DFT results

Formula; Space group; Case; Functional; Electron affinity [eV]; expt.
Ba(NH3)(BH4)2; #62; (001) surface, top layer H, then 2 H, from the bulk band edges; DFT (r2SCAN); 1.06; -
CdP2; #33; (100) surface, top layer Cd, then P, from the bulk band edges; DFT (r2SCAN); 3.17; -
ZnGeAsP; #24; (110) surface, top layer ZnGeP2, then ZnGeAs2, from the bulk band edges; hybrid DFT (HSE06); 3.82; -
La2Mn2O3Se2; #139; (001) surface, top layer half a layer of Se, then Mn2O, from the bulk band edges; hybrid DFT (HSE06); 3.65; -
BiCuMgS3; P21/m; (10-1) surface, ending in Bi over S, from the bulk band edges; DFT (r2SCAN); 2.92; -
Na2NiCrF7; #74; (010) surface, top layer Na (out of NaNiF), then 2 F, from the bulk band edges; r²SCAN+U; 1.23; -
Ba2FeGe2O7; P-421m; (110) surface, ending in GeO over 2 O, from the bulk band edges; hybrid DFT (HSE06); 2.37; -
Ba3P2; Ia-3; (332) surface, ending in Ba over Ba, half a plane of P, Ba2P2, Ba3P2 (out of Ba5P2) and Ba, from the bulk band edges; r²SCAN+rVV10; 1.50; -
CaFe2O(BO3)2; #155; (10-11) surface, top layer half a layer of CaO2, then OB, Fe, O, O, O, Fe, OB and CaO2, from the bulk band edges; r²SCAN+U; 2.58; -
Tl2Au2P2Se6; #12; (110) surface, top layer Se, then Tl, from the bulk band edges; hybrid DFT (HSE06); 3.98; -
CsCN7; P212121; (111) surface, ending in half a plane of N over half a plane of N, CN (out of CN2), CsN (out of CsN2) and 2 N, from the bulk band edges; hybrid DFT (HSE06); 2.09; -
chalcopyrite AgGaSe2; #122; (102) surface, top layer Se, then Ag2Ga2Se2, from the bulk band edges; hybrid DFT (HSE06); 4.58; -
Ag3F8; P21/c; (010) surface, ending in F over Ag and F, from the bulk band edges; hybrid DFT (HSE06); 8.56; -
CrAsS4; #12; (31-3) surface, top layer S (out of CrAsS4), then CrAsS3 (out of CrAsS4) and CrAsS4, from the bulk band edges; hybrid DFT (HSE06); 5.58; -
Sr2SnSbAs; #11; (10-1) surface, top layer As, then Sr, from the bulk band edges; r²SCAN+rVV10; 3.13; -
Gd11Y5O24; C2; (001) surface, ending in GdO3 over GdY, from the bulk band edges; DFT (r2SCAN); 0.71; -
Sr2Cu3O5; #71; (001) surface, top layer Cu, then O, from the bulk band edges; DFT (r2SCAN); 4.45; -
Ba2BiAlS5; #62; (100) surface, top layer S, then Bi, from the bulk band edges; r²SCAN+rVV10; 3.41; -
C16H12CdN10S2; #2; (010) surface, top layer N, then C and S, from the bulk band edges; r²SCAN+rVV10; 3.81; -
BaAgScSe2S; Cmcm; (011) surface, ending in Ag over SeS, from the bulk band edges; hybrid DFT (HSE06); 3.50; -
ordered Ba0.75Sr0.25O; #65; (010) surface, top layer BaSrO2, then Ba2O2, from the bulk band edges; DFT (r2SCAN); 1.02; -
SrRuO3; #12; (31-2) surface, top layer SrRuO3, then SrRuO3, from the bulk band edges; hybrid DFT (HSE06); 2.78; -
La6MnSn2S14; #143; (10-10) surface, top layer S, then S, La, SnS, S, La and S, from the bulk band edges; DFT (r2SCAN); 3.63; -
RuGa2; #70; (010) surface, top layer Ga, then Ru, from the bulk band edges; DFT (r2SCAN); 4.30; -
β-CaAlF5; -; (011) surface, top layer F, then 2 F and Al, from the bulk band edges; DFT (r2SCAN); 0.86; -
Ba3TiS5; I4/mcm; (110) surface, ending in half a plane of Ba2S2 over Ba, from the bulk band edges; r²SCAN+rVV10; 2.94; -
β-cristobalite SiO2; #227; (110) surface, top layer half a layer of O, then SiO, from the bulk band edges; DFT (r2SCAN); 4.31; SiO2 (amorphous): electron affinity 0.9 eV (300 K, approximate)
Ga2GeO4; #40; (100) surface, top layer GeO, then O, from the bulk band edges; DFT (r2SCAN); 3.03; -
C30H26Cu3N4O10; #2; (11-1) surface, top layer H (out of C2H2), then COH3 (out of C2O3H4), H, CO2H (out of C2O3H4), 2 C, O, CuH, H, C2H (out of C2H2) and C3NH, from the bulk band edges; r²SCAN+rVV10; 3.97; -
MgTa2N4; #63; (001) surface, top layer half a layer of MgN, then N, from the bulk band edges; DFT (r2SCAN); 5.15; -
Ga2SnTe; #122; (001) surface, top layer half a layer of Ga, then SnTe, from the bulk band edges; hybrid DFT (HSE06); 3.82; -
Zn2Ge2AsP3; #5; (001) surface, top layer half a layer of As, then Zn, from the bulk band edges; DFT (r2SCAN); 3.44; -